[r²SCAN+D3(BJ)] Hf4 S6 Se4 Ti1 (P3m1): crystal density = 6.152 g/cm^3, ⟨dNN⟩ = 2.551 Å, a = 3.640 Å, cell length c = 29.88 Å, mean bond length between the Ti site and its 6 nearest neighbours = 2.522 Å
[r²SCAN] Au2 Mg1 Sn1 Sr1 (I-4m2): crystal density = 8.588 g/cm^3, ⟨dNN⟩ = 2.899 Å, a = 4.464 Å, cell length c = 12.12 Å, mean bond length between the Mg site and its 4 nearest neighbours = 2.780 Å
[r²SCAN] Hg6SSe5 (P3m1): crystal density = 7.784 g/cm^3, ⟨dNN⟩ = 2.649 Å, a = 4.340 Å, cell length c = 21.32 Å, mean bond length between the Hg site and its 4 nearest neighbours = 2.661 Å
[HSE] KTlGe2Br6 (R3): crystal density = 3.655 g/cm^3, ⟨dNN⟩ = 2.696 Å, a = 8.068 Å, cell length c = 20.99 Å, mean bond length between the Ge site and its 6 nearest neighbours = 3.021 Å
[r²SCAN] Mg2 P1 Rh2 (P4/mbm): crystal density = 6.028 g/cm^3, ⟨dNN⟩ = 2.421 Å, a = 6.053 Å, cell length c = 4.291 Å, mean bond length between the Rh site and its 2 nearest neighbours = 2.278 Å
[GGA-PBEsol] La1 Na1 Se2 (R-3m): crystal density = 4.797 g/cm^3, ⟨dNN⟩ = 3.005 Å, a = 4.329 Å, cell length c = 20.47 Å, mean bond length between the Na site and its 6 nearest neighbours = 3.069 Å; vs experiment: a = 4.348, c = 20.79 Å (NaFeO2 type)
[r²SCAN] Sc2CF2 (P-3m1): crystal density = 3.700 g/cm^3, ⟨dNN⟩ = 2.213 Å, a = 3.291 Å, mean bond length between the Sc site and its 7 nearest neighbours = 2.357 Å
[r²SCAN] Al1 Ga2 In1 P4 (P-42m): crystal density = 3.890 g/cm^3, ⟨dNN⟩ = 2.397 Å, a = 5.564 Å, cell length c = 5.585 Å, mean bond length between the P site and its 4 nearest neighbours = 2.414 Å